DFT results

crystal & symmetry & case & theory & result \\
\hline
tetragonal LaNbO4 & - & (112) surface plane & r2SCAN & γ_surf 1.0 J/m^2 \\
C27 Ta26 & R-3m, no. 166 & (10-11) surface plane & r2SCAN & work function 3.6 eV \\
Ni3 Sb1 Sn2 & Immm, no. 71 & - & r2SCAN & enthalpy of formation -0.2 eV/atom \\
Co7 Ge1 & C2/m, no. 12 & - & r2SCAN & net magnetization 1.6 μB/atom \\
YAuO2 & R-3m & - & evGW0 from r2SCAN & minimum direct band gap (evGW0) 4.40 eV \\
Al1 Mn2 O8 Sc3 & P2_1/m, no. 11 & neutral O vacancy defect & r2SCAN+U & total magnetic moment change ΔM upon vacancy formation 0.00 Bohr magnetons \\
Hf3 O1 Te2 & Immm, no. 71 & spin polarisation off & r2SCAN+rVV10 & density ρ 10.36 g/cm³; energy of cohesion 5.81 eV/atom; N(EF) 0.42 per eV per atom \\
As6 Ge5 Si67 & Cm, no. 8 & substitutional P on the Si site & the study of a defect (r2SCAN, against HSE06's band edges) & energy of formation of the defect with the Fermi energy at the gap centre, in the growth limit that favours it -0.73 eV \\